formula, space group, system, method, remark, result
CaAg, Cmcm, "r2SCAN structure, axes a < c < b", PBEsol + Boltzmann transport with a constant mean free path, the same calculation in r2SCAN missed its lab check, apparent carrier density 1/(e·abs(⟨R_H⟩)) at 295 K 10.7 ×10²² cm⁻³; Hall mobility per nm of mean free path at 295 K 0.418 cm²/(V s)
TiZrTe4, P2/m, "relaxed using the r2SCAN functional, b the shortest axis and a the longest", LAK + Boltzmann transport with a constant mean free path, "the same calculation in r2SCAN missed its lab check; without dispersion, so weakly bound layers or chains may lie too far apart; so anisotropic that a polycrystal's value can lie far from the mean", apparent carrier density 1/(e·abs(⟨R_H⟩)) at 295 K 0.166 ×10²² cm⁻³; Hall mobility per nm of mean free path at 295 K 6.31 cm²/(V s)
C15 Bi2Rb, -, DFT-r2SCAN optimised crystal structure, HSE06 + Boltzmann transport with a constant mean free path, "the same calculation in r2SCAN missed its lab check; without dispersion, so weakly bound layers or chains may lie too far apart", apparent carrier density 1/(e·abs(⟨R_H⟩)) at 295 K 10.9 ×10²² cm⁻³; Hall mobility per nm of mean free path at 295 K 0.385 cm²/(V s)
RuLaSi2, P21/m, "crystal structure from r2SCAN, cell edges b, a, c in order of increasing length", PBEsol + Boltzmann transport with a constant mean free path, the same calculation in r2SCAN missed its lab check, apparent carrier density 1/(e·abs(⟨R_H⟩)) at 295 K 3.66 ×10²² cm⁻³; Hall mobility per nm of mean free path at 295 K 0.836 cm²/(V s)
ZrNiAl, P-62m, r2SCAN structure, r2SCAN + Boltzmann transport with a constant mean free path, this method missed its lab check; so anisotropic that a polycrystal's value can lie far from the mean, apparent carrier density 1/(e·abs(⟨R_H⟩)) at 295 K 0.259 ×10²² cm⁻³
SrPtGe3, I4mm, r2SCAN structure, HSE06 + Boltzmann transport with a constant mean free path, the same calculation in r2SCAN missed its lab check, apparent carrier density 1/(e·abs(⟨R_H⟩)) at 295 K 3.56 ×10²² cm⁻³; Hall mobility per nm of mean free path at 295 K 1.00 cm²/(V s)
Be5Hf, P6/mmm, DFT-r2SCAN optimised crystal structure, PBEsol + Boltzmann transport with a constant mean free path, the same calculation in r2SCAN missed its lab check, apparent carrier density 1/(e·abs(⟨R_H⟩)) at 295 K 1.03 ×10²² cm⁻³; Hall mobility per nm of mean free path at 295 K 3.27 cm²/(V s)
MoCoB, Pnma, "r2SCAN structure, axes b < a < c", r2SCAN + Boltzmann transport with a constant mean free path, "this method missed its lab check; the bands' parts of the mean Hall coefficient nearly cancel, so unequal scattering could change even its sign", apparent carrier density 1/(e·abs(⟨R_H⟩)) at 295 K 1.26 ×10²² cm⁻³; Hall mobility per nm of mean free path at 295 K 1.42 cm²/(V s)
In4Rb, I4/mmm, DFT-r2SCAN optimised crystal structure, r2SCAN + Boltzmann transport with a constant mean free path, "this method missed its lab check; the bands' parts of the mean Hall coefficient nearly cancel, so unequal scattering could change even its sign; so anisotropic that a polycrystal's value can lie far from the mean", apparent carrier density 1/(e·abs(⟨R_H⟩)) at 295 K 2.64 ×10²² cm⁻³; Hall mobility per nm of mean free path at 295 K 1.06 cm²/(V s)
Bi3Ba4, I-43d, DFT-r2SCAN optimised crystal structure, LAK + Boltzmann transport with a constant mean free path, "the same calculation in r2SCAN missed its lab check; without dispersion, so weakly bound layers or chains may lie too far apart", apparent carrier density 1/(e·abs(⟨R_H⟩)) at 295 K 0.421 ×10²² cm⁻³; Hall mobility per nm of mean free path at 295 K 3.33 cm²/(V s)
OsZrSi, Pnma, "crystal structure from r2SCAN, cell edges b, a, c in order of increasing length", r2SCAN + Boltzmann transport with a constant mean free path, "this method missed its lab check; it has a gap, or nearly one, in some functional, so may be no metal; the bands' parts of the mean Hall coefficient nearly cancel, so unequal scattering could change even its sign", apparent carrier density 1/(e·abs(⟨R_H⟩)) at 295 K 0.195 ×10²² cm⁻³; Hall mobility per nm of mean free path at 295 K 2.32 cm²/(V s)
In2IrLi, Fm-3m, DFT-r2SCAN optimised crystal structure, PBEsol + Boltzmann transport with a constant mean free path, the same calculation in r2SCAN missed its lab check, apparent carrier density 1/(e·abs(⟨R_H⟩)) at 295 K 8.92 ×10²² cm⁻³; Hall mobility per nm of mean free path at 295 K 0.718 cm²/(V s)
antiperovskite La3AlN, Pm-3m, r2SCAN structure, r2SCAN + Boltzmann transport with a constant mean free path, "this method missed its lab check; without dispersion, so weakly bound layers or chains may lie too far apart; the bands' parts of the mean Hall coefficient nearly cancel, so unequal scattering could change even its sign", apparent carrier density 1/(e·abs(⟨R_H⟩)) at 295 K 4.03 ×10²² cm⁻³; Hall mobility per nm of mean free path at 295 K 0.686 cm²/(V s)
potarite (PdHg), P4/mmm, r2SCAN structure, HSE06 + Boltzmann transport with a constant mean free path, the same calculation in r2SCAN missed its lab check, apparent carrier density 1/(e·abs(⟨R_H⟩)) at 295 K 47.0 ×10²² cm⁻³; Hall mobility per nm of mean free path at 295 K 0.106 cm²/(V s)
CaPdSn, Pnma, "r2SCAN structure, axes b < a < c", r2SCAN + Boltzmann transport with a constant mean free path, this method missed its lab check, apparent carrier density 1/(e·abs(⟨R_H⟩)) at 295 K 2.70 ×10²² cm⁻³; Hall mobility per nm of mean free path at 295 K 1.15 cm²/(V s)
HfCuSi2, P4/nmm, r2SCAN structure, r2SCAN + Boltzmann transport with a constant mean free path, this method missed its lab check, apparent carrier density 1/(e·abs(⟨R_H⟩)) at 295 K 1.29 ×10²² cm⁻³; Hall mobility per nm of mean free path at 295 K 3.28 cm²/(V s)
BaCu4As2, R-3m, r2SCAN structure, r2SCAN + SOC + Boltzmann transport with a constant mean free path, the same calculation in r2SCAN missed its lab check, apparent carrier density 1/(e·abs(⟨R_H⟩)) at 295 K 1.24 ×10²² cm⁻³; Hall mobility per nm of mean free path at 295 K 1.52 cm²/(V s)
CuCa2, Pnma, "crystal structure from r2SCAN, cell edges b, a, c in order of increasing length", r2SCAN + Boltzmann transport with a constant mean free path, "this method missed its lab check; without dispersion, so weakly bound layers or chains may lie too far apart; the bands' parts of the mean Hall coefficient nearly cancel, so unequal scattering could change even its sign", apparent carrier density 1/(e·abs(⟨R_H⟩)) at 295 K 6.42 ×10²² cm⁻³; Hall mobility per nm of mean free path at 295 K 0.492 cm²/(V s)
Al7Ag2Ca3, R-3m, DFT-r2SCAN optimised crystal structure, HSE06 + Boltzmann transport with a constant mean free path, the same calculation in r2SCAN missed its lab check; the mean Hall coefficient's sign depends on the scattering that is assumed, apparent carrier density 1/(e·abs(⟨R_H⟩)) at 295 K 42.0 ×10²² cm⁻³; Hall mobility per nm of mean free path at 295 K 0.0943 cm²/(V s)
Sc3RhC4, C2/m, "r2SCAN structure, axes c < a < b", HSE06 + Boltzmann transport with a constant mean free path, the same calculation in r2SCAN missed its lab check; so anisotropic that a polycrystal's value can lie far from the mean, apparent carrier density 1/(e·abs(⟨R_H⟩)) at 295 K 0.547 ×10²² cm⁻³; Hall mobility per nm of mean free path at 295 K 2.61 cm²/(V s)
β-Pd3Nb, -, "structure optimized with r2SCAN, axes chosen so that b > a > c", r2SCAN + SOC + Boltzmann transport with a constant mean free path, the same calculation in r2SCAN missed its lab check; so anisotropic that a polycrystal's value can lie far from the mean, apparent carrier density 1/(e·abs(⟨R_H⟩)) at 295 K 3.71 ×10²² cm⁻³; Hall mobility per nm of mean free path at 295 K 0.832 cm²/(V s)
InRuSc2, P4/mmm, DFT-r2SCAN optimised crystal structure, r2SCAN + Boltzmann transport with a constant mean free path, this method missed its lab check, apparent carrier density 1/(e·abs(⟨R_H⟩)) at 295 K 1.23 ×10²² cm⁻³; Hall mobility per nm of mean free path at 295 K 2.82 cm²/(V s)
Pd5As, C2/m, "r²SCAN geometry, a < b < c setting", r2SCAN + SOC + Boltzmann transport with a constant mean free path, the same calculation in r2SCAN missed its lab check, apparent carrier density 1/(e·abs(⟨R_H⟩)) at 295 K 9.76 ×10²² cm⁻³; Hall mobility per nm of mean free path at 295 K 0.400 cm²/(V s)
β-tantalum heminitride, -, DFT-r2SCAN optimised crystal structure, PBEsol + Boltzmann transport with a constant mean free path, the same calculation in r2SCAN missed its lab check; so anisotropic that a polycrystal's value can lie far from the mean, apparent carrier density 1/(e·abs(⟨R_H⟩)) at 295 K 17.2 ×10²² cm⁻³; Hall mobility per nm of mean free path at 295 K 0.225 cm²/(V s)
NiTaB, Cmcm, "structure optimized with r2SCAN, axes chosen so that b > a > c", PBEsol + Boltzmann transport with a constant mean free path, the same calculation in r2SCAN missed its lab check; so anisotropic that a polycrystal's value can lie far from the mean, apparent carrier density 1/(e·abs(⟨R_H⟩)) at 295 K 6.59 ×10²² cm⁻³; Hall mobility per nm of mean free path at 295 K 0.589 cm²/(V s)
L12 Pt3Sc, -, DFT-r2SCAN optimised crystal structure, LAK + Boltzmann transport with a constant mean free path, the same calculation in r2SCAN missed its lab check, apparent carrier density 1/(e·abs(⟨R_H⟩)) at 295 K 2.12 ×10²² cm⁻³; Hall mobility per nm of mean free path at 295 K 2.89 cm²/(V s)
Ni4LuP2, P42/mnm, DFT-r2SCAN optimised crystal structure, PBEsol + Boltzmann transport with a constant mean free path, the same calculation in r2SCAN missed its lab check, apparent carrier density 1/(e·abs(⟨R_H⟩)) at 295 K 2.36 ×10²² cm⁻³; Hall mobility per nm of mean free path at 295 K 1.59 cm²/(V s)
CuHf2Ge4, Cmcm, "structure optimized with r2SCAN, axes chosen so that b > a > c", LAK + Boltzmann transport with a constant mean free path, the same calculation in r2SCAN missed its lab check; so anisotropic that a polycrystal's value can lie far from the mean, apparent carrier density 1/(e·abs(⟨R_H⟩)) at 295 K 0.694 ×10²² cm⁻³; Hall mobility per nm of mean free path at 295 K 3.97 cm²/(V s)
Mg17Ba2, R-3m, DFT-r2SCAN optimised crystal structure, PBEsol + Boltzmann transport with a constant mean free path, the same calculation in r2SCAN missed its lab check, apparent carrier density 1/(e·abs(⟨R_H⟩)) at 295 K 1.43 ×10²² cm⁻³; Hall mobility per nm of mean free path at 295 K 2.03 cm²/(V s)
Ga6PdLa, P4/mmm, DFT-r2SCAN optimised crystal structure, HSE06 + Boltzmann transport with a constant mean free path, the same calculation in r2SCAN missed its lab check; so anisotropic that a polycrystal's value can lie far from the mean, apparent carrier density 1/(e·abs(⟨R_H⟩)) at 295 K 0.892 ×10²² cm⁻³; Hall mobility per nm of mean free path at 295 K 3.85 cm²/(V s)
molybdenum digermanide (MoGe2), Pnma, "crystal structure from r2SCAN, cell edges b, a, c in order of increasing length", PBEsol + Boltzmann transport with a constant mean free path, the same calculation in r2SCAN missed its lab check, apparent carrier density 1/(e·abs(⟨R_H⟩)) at 295 K 0.946 ×10²² cm⁻³; Hall mobility per nm of mean free path at 295 K 0.859 cm²/(V s)
Y5Ru2, C2/c, "r2SCAN structure, axes b < c < a", r2SCAN + SOC + Boltzmann transport with a constant mean free path, the same calculation in r2SCAN missed its lab check, apparent carrier density 1/(e·abs(⟨R_H⟩)) at 295 K 0.870 ×10²² cm⁻³; Hall mobility per nm of mean free path at 295 K 2.13 cm²/(V s)